Simulation summary

Within RPBE, CdCl2 (cadmium dichloride) (R-3m, rhombohedral) (remark: it relaxed far from the starting structure; the highest polar mode's) is found to have a frequency of the q = 0 transverse optical mode of 193 cm-1.